First-principles data

* Sc$_{4}$BiSe$_{3}$ (Fmmm, No. 69): PBEsol D(E) averaged from about 0.4 eV below to about 0.4 eV above E$_{F}$ 0.566 states/eV per atom
* CrIBr$_{2}$ (C2, No. 5), spins alternating (100) planes: r2SCAN maximum local spin moment 2.973 μ_B
* MnCo$_{5}$Ga$_{2}$ (I4/mmm, No. 139), +2% biaxial strain in the (110) plane: LDA magnetic moment per atom 1.1 μ_B/atom
* Hf$_{3}$TaFe$_{4}$ (P4/mmm, No. 123): HSE06 magnetic moment per atom 0.2 μ_B/atom